Calculated properties

compound & symmetry & system & method & remark & result \\
\hline
TaZnGaMg & I$\bar{4}$m2, No. 119 & - & HISS & - & near-Fermi-level density of states (DOS, window half-width ≈ 0.2 eV) 0.696 states/eV per atom; mean carrier speed at the Fermi energy 3.964 10⁵ m/s; polycrystalline shear modulus in the Voigt-Reuss-Hill approximation 59.33 GPa; polycrystalline Young's modulus (Hill) 151.6 GPa; elastic constant C$_{11}$ 166.9 GPa; elastic constant C$_{12}$ 76.05 GPa \\
Cd$_3$SnTe$_4$ & R$\bar{3}$m, No. 166 & - & DFT-LDA & - & near-Fermi-level density of states (DOS, window half-width ≈ 0.2 eV) 0.192 states/eV per atom \\
SrCa2Cu & P4mm & - & HSE & - & near-Fermi-level density of states (DOS, window half-width ≈ 0.2 eV) 0.791 states/eV per atom; mean carrier speed at the Fermi energy 3.766 10⁵ m/s \\
CuPtF$_6$ & R$\bar{3}$, No. 148 & +1% [0001] uniaxial strain & GGA-PBEsol & - & near-Fermi-level density of states (DOS, window half-width ≈ 0.2 eV) 0.682 states/eV per atom; degree of spin polarisation around E$_F$ -99.86 %; maximum spin magnetic moment on a single atom 0.659 μB; E(ε) − E(0) 0.172 meV atom⁻¹; uniaxial normal stress (compression negative) 0.525 GPa \\
Y2PdCdAl4 & Amm2 & - & LAK & - & near-Fermi-level density of states (DOS, window half-width ≈ 0.2 eV) 0.349 states/eV per atom \\
PtAu$_5$ & C2/m, No. 12 & at p = 4 GPa & HSE12 & - & near-Fermi-level density of states (DOS, window half-width ≈ 0.2 eV) 0.232 states/eV per atom \\
ZrNiCdAl & P$\bar{6}$m2, No. 187 & with the lattice vectors of ZrNiAuAl & r²SCAN & - & near-Fermi-level density of states (DOS, window half-width ≈ 0.2 eV) 0.401 states/eV per atom \\
D022 TaNi$_3$ & I4/mmm, No. 139 & under biaxial strain of -1.2% in the (001) plane & r²SCAN & - & near-Fermi-level density of states (DOS, window half-width ≈ 0.2 eV) 0.361 states/eV per atom; mean carrier speed at the Fermi energy 4.547 10⁵ m/s; E(ε) − E(0) 4.215 meV atom⁻¹; direction-averaged in-plane stress σ$_{ip}$ (positive for tension) -4.788 GPa \\
ScCo$_3$B & Pm$\bar{3}$m, No. 221 & - & BEEF-vdW & - & near-Fermi-level density of states (DOS, window half-width ≈ 0.2 eV) 0.444 states/eV per atom; degree of spin polarisation around E$_F$ -83.32 %; polycrystalline shear modulus in the Voigt-Reuss-Hill approximation 99.56 GPa; polycrystalline Young's modulus (Hill) 252.2 GPa; elastic constant C$_{11}$ 382.9 GPa; elastic constant C$_{12}$ 78.50 GPa \\
Ta$_3$In & Cmmm, No. 65 & - & DFT-LDA & - & near-Fermi-level density of states (DOS, window half-width ≈ 0.2 eV) 0.929 states/eV per atom; mean carrier speed at the Fermi energy 4.114 10⁵ m/s \\
Tl$_2$Se & P$\bar{3}$m1, No. 164 & - & vdW-DF3-opt1 & - & near-Fermi-level density of states (DOS, window half-width ≈ 0.2 eV) 0.074 states/eV per atom \\
PdNi$_2$AgSn$_2$ & Cmmm, No. 65 & under biaxial strain of +1.6% in the (100) plane & r²SCAN & - & near-Fermi-level density of states (DOS, window half-width ≈ 0.2 eV) 0.491 states/eV per atom; E(ε) − E(0) 4.054 meV atom⁻¹; direction-averaged in-plane stress σ$_{ip}$ (positive for tension) 2.350 GPa \\
Rh4SiP & R-3m & - & DFT-LDA & - & near-Fermi-level density of states (DOS, window half-width ≈ 0.2 eV) 0.499 states/eV per atom \\
LaYGa2 & P4/mmm & - & WC & - & near-Fermi-level density of states (DOS, window half-width ≈ 0.2 eV) 0.530 states/eV per atom; mean carrier speed at the Fermi energy 4.078 10⁵ m/s \\
PtPd$_2$Si$_2$ & P4/mbm, No. 127 & - & WC & - & near-Fermi-level density of states (DOS, window half-width ≈ 0.2 eV) 0.189 states/eV per atom \\
NbMoPd & P4/nmm, No. 129 & under biaxial strain of +2% in the (001) plane & r²SCAN & - & near-Fermi-level density of states (DOS, window half-width ≈ 0.2 eV) 0.666 states/eV per atom; E(ε) − E(0) 13.45 meV atom⁻¹; direction-averaged in-plane stress σ$_{ip}$ (positive for tension) 6.713 GPa \\
TaWS$_3$Te & P3m1, No. 156 & +3% [1$\bar{1}$00] uniaxial strain, lateral dimensions fixed & AM05 & - & near-Fermi-level density of states (DOS, window half-width ≈ 0.2 eV) 0.441 states/eV per atom \\
BaSr$_3$SnGe$_3$ & Pmm2, No. 25 & - & GGA-PBEsol & - & near-Fermi-level density of states (DOS, window half-width ≈ 0.2 eV) 0.372 states/eV per atom; polycrystalline shear modulus in the Voigt-Reuss-Hill approximation 24.21 GPa; polycrystalline Young's modulus (Hill) 59.79 GPa; Poisson's ratio (Hill) 0.235; polycrystalline longitudinal elastic wave velocity v$_l$ 3.729 km s⁻¹; transverse wave speed c$_T$ in a polycrystalline solid 2.196 km s⁻¹ \\
Y$_2$TeS & R3m, No. 160 & - & GGA-PBEsol & - & near-Fermi-level density of states (DOS, window half-width ≈ 0.2 eV) 0.176 states/eV per atom; mean carrier speed at the Fermi energy 3.348 10⁵ m/s \\
Mg$_3$Sc$_3$Pt$_2$ & P$\bar{6}$2m, No. 189 & - & DFT-LDA & doubtful & near-Fermi-level density of states (DOS, window half-width ≈ 0.2 eV) 0.723 states/eV per atom \\
MgZr$_2$Rh & P4mm, No. 99 & at p = 3 GPa & HSE & - & near-Fermi-level density of states (DOS, window half-width ≈ 0.2 eV) 0.368 states/eV per atom; mean carrier speed at the Fermi energy 5.029 10⁵ m/s \\
BaPdAgCd & R3m, No. 160 & with the lattice vectors of BaPdAgIn & WC & - & near-Fermi-level density of states (DOS, window half-width ≈ 0.2 eV) 0.447 states/eV per atom; mean carrier speed at the Fermi energy 6.135 10⁵ m/s \\
Sc2SiS & R-3m & - & vdW-DF-C09 & - & near-Fermi-level density of states (DOS, window half-width ≈ 0.2 eV) 0.322 states/eV per atom; mean carrier speed at the Fermi energy 4.270 10⁵ m/s \\
SrGa$_4$ & I4/mmm, No. 139 & - & TASK & - & near-Fermi-level density of states (DOS, window half-width ≈ 0.2 eV) 0.166 states/eV per atom \\
NbBSe & R$\bar{3}$m, No. 166 & +1.5% [1$\bar{1}$00] uniaxial strain & v2-sregTM & - & near-Fermi-level density of states (DOS, window half-width ≈ 0.2 eV) 0.221 states/eV per atom \\
LaRhPb$_3$ & I4mm, No. 107 & - & r²SCAN & - & near-Fermi-level density of states (DOS, window half-width ≈ 0.2 eV) 0.360 states/eV per atom \\
La3CdAl3Ge2 & P-62m & - & HSE & - & near-Fermi-level density of states (DOS, window half-width ≈ 0.2 eV) 0.276 states/eV per atom \\
Re3Se4Te2 & P-3m1 & - & GGA-PBEsol & - & near-Fermi-level density of states (DOS, window half-width ≈ 0.2 eV) 0.912 states/eV per atom \\
AgCuSi & F$\bar{4}$3m, No. 216 & - & HSE & - & near-Fermi-level density of states (DOS, window half-width ≈ 0.2 eV) 0.316 states/eV per atom; mean carrier speed at the Fermi energy 12.91 10⁵ m/s \\
B$_4$N$_3$As & P3m1, No. 156 & under biaxial strain of -1.2% in the (0001) plane & GFN1-xTB (tight binding) & - & near-Fermi-level density of states (DOS, window half-width ≈ 0.2 eV) 0.066 states/eV per atom; E(ε) − E(0) 5.020 meV atom⁻¹; direction-averaged in-plane stress σ$_{ip}$ (positive for tension) -7.855 GPa \\
CuCo$_5$ & P$\bar{6}$2m, No. 189 & - & GGA-PBEsol & - & near-Fermi-level density of states (DOS, window half-width ≈ 0.2 eV) 0.734 states/eV per atom; degree of spin polarisation around E$_F$ -57.07 %; polycrystalline shear modulus in the Voigt-Reuss-Hill approximation 110.7 GPa; polycrystalline Young's modulus (Hill) 286.3 GPa; elastic constant C$_{11}$ 386.5 GPa; elastic constant C$_{12}$ 173.2 GPa \\
MgVN$_2$ & R$\bar{3}$m, No. 166 & - & GGA-PBEsol & - & near-Fermi-level density of states (DOS, window half-width ≈ 0.2 eV) 0.590 states/eV per atom; mean carrier speed at the Fermi energy 2.932 10⁵ m/s; polycrystalline shear modulus in the Voigt-Reuss-Hill approximation 170.7 GPa; polycrystalline Young's modulus (Hill) 412.3 GPa; elastic constant C$_{11}$ 488.3 GPa; elastic constant C$_{12}$ 107.6 GPa \\